Calculated properties

Calculations on an O atom (neighbours Ga at 1.84 Å (which has 4 O), Zn at 1.99 Å (4 O), Zn at 2.04 Å (4 O); 1.84 Å from the defect) at an O vacancy with one H 4.0 Å away (charge +1; as H on metal; the missing O was bonded to 1 In and 2 Zn; the metals nearest to the vacant site are Zn at 1.8 Å, In at 2.2 Å, Zn at 2.3 Å, In at 2.8 Å and Ga at 3.1 Å) in amorphous InGaZnO4 (cooled at 270 K/ps) with r²SCAN (remark: not checked against measurements; a learned potential made the glass; includes a lasting rearrangement of the glass; without the cell's charged background, about 0.2 eV higher per unit of positive charge; with the core hole its sign may differ) yield an initial-state O 1s binding-energy shift (relative to its element's mean in the defect-free film) of 0.14 eV and an initial-state O 1s binding-energy shift (relative to the same atom without the defect) of 0.65 eV.
Calculations on an O atom (bonded to 3 Ga; 2.71 Å from the defect) at interstitial H (charge -1; as H on metal; nearest metals Ga at 1.7 Å, Ga at 1.8 Å, Ga at 2.7 Å, Ga at 2.9 Å and Zn at 3.2 Å) in amorphous In-Ga-Zn-O (In:Ga:Zn = 1:4:1) with r²SCAN (remark: not checked against measurements; a learned potential made the glass; usually not the lowest form at this charge; without the cell's charged background, about 0.2 eV higher per unit of positive charge; with the core hole its sign may differ) yield an initial-state O 1s binding-energy shift (relative to its element's mean in the defect-free film) of 0.42 eV and an initial-state O 1s binding-energy shift (relative to the same atom without the defect) of 0.04 eV.
Calculations on an O atom (bonded to 3 Ga; 2.46 Å from the defect) at an O vacancy (charge 0; the missing O was bonded to 3 Ga; nearest metals Ga at 1.9 Å, Ga at 2.2 Å, Ga at 2.4 Å, Ga at 2.6 Å and Ga at 3.9 Å) in amorphous In-Ga-O with In:Ga = 1:5 with r²SCAN (remark: not checked against measurements; a learned potential made the glass; with the core hole its sign may differ) yield an initial-state O 1s binding-energy shift (relative to its element's mean in the defect-free film) of 0.07 eV and an initial-state O 1s binding-energy shift (relative to the same atom without the defect) of 0.73 eV.
Calculations on an O atom (bonded to 1 In and 2 Ga; 3.87 Å from the defect) at an O vacancy holding one H (charge +1; as H on metal; the missing O was bonded to 3 Ga; nearest metals Ga at 1.7 Å, Ga at 1.9 Å, Ga at 2.2 Å, In at 3.2 Å and Ga at 3.7 Å) in amorphous In-Ga-O with In:Ga = 1:2 with r²SCAN (remark: not checked against measurements; a learned potential made the glass; includes a lasting rearrangement of the glass; without the cell's charged background, about 0.2 eV higher per unit of positive charge; with the core hole its sign may differ) yield an initial-state O 1s binding-energy shift (relative to its element's mean in the defect-free film) of -0.08 eV and an initial-state O 1s binding-energy shift (relative to the same atom without the defect) of -0.03 eV.
Calculations on an O atom (bonded to 3 Ga; 3.70 Å from the defect) at an O vacancy with one H 3.9 Å away (charge +1; as H on metal; the missing O was bonded to 3 Ga; the metals nearest to the vacant site are Ga at 1.8 Å, Ga at 2.1 Å, Ga at 2.4 Å, Ga at 2.9 Å and Ga at 3.2 Å) in amorphous Ga-Zn-O with Ga:Zn = 5:1 with r²SCAN (remark: not checked against measurements; a learned potential made the glass; without the cell's charged background, about 0.2 eV higher per unit of positive charge; with the core hole its sign may differ) yield an initial-state O 1s binding-energy shift (relative to its element's mean in the defect-free film) of 1.19 eV and an initial-state O 1s binding-energy shift (relative to the same atom without the defect) of 0.81 eV.
With r²SCAN, we obtain for an O atom (bonded to 3 In; 3.34 Å from the defect) at an O vacancy (charge +2; the missing O was bonded to 2 In and 1 Ga; nearest metals Ga at 2.1 Å, In at 2.2 Å, In at 2.3 Å, In at 3.1 Å and Zn at 3.4 Å) in amorphous In-Ga-Zn oxide (In:Ga:Zn = 3:1:1) (remark: not checked against measurements; a learned potential made the glass; without the cell's charged background, about 0.2 eV higher per unit of positive charge; with the core hole its sign may differ) an initial-state O 1s binding-energy shift (relative to its element's mean in the defect-free film) of 0.35 eV and an initial-state O 1s binding-energy shift (relative to the same atom without the defect) of 0.25 eV.
With r²SCAN, we obtain for an O atom (bonded to 1 Ga and 2 Zn; 3.39 Å from the defect) at an O vacancy (charge 0; the missing O was bonded to 3 Ga; nearest metals Ga at 1.6 Å, Ga at 2.5 Å, Zn at 2.6 Å, Ga at 2.6 Å and Ga at 3.3 Å) in amorphous In-Ga-Zn-O (In:Ga:Zn = 1:3:2) (remark: not checked against measurements; a learned potential made the glass; with the core hole its sign may differ) an initial-state O 1s binding-energy shift (relative to its element's mean in the defect-free film) of -0.30 eV and an initial-state O 1s binding-energy shift (relative to the same atom without the defect) of -0.04 eV.
Calculations on an O atom (bonded to 3 In and 1 Ga; 3.43 Å from the defect) at interstitial H (charge +1; as a hydroxyl; nearest metals In at 2.7 Å, In at 2.7 Å, In at 2.8 Å, Ga at 3.0 Å and Ga at 3.4 Å) in amorphous In-Ga-O with In:Ga = 1:1 with r²SCAN (remark: not checked against measurements; a learned potential made the glass; without the cell's charged background, about 0.2 eV higher per unit of positive charge; with the core hole its sign may differ) yield an initial-state O 1s binding-energy shift (relative to its element's mean in the defect-free film) of 0.40 eV and an initial-state O 1s binding-energy shift (relative to the same atom without the defect) of 0.11 eV.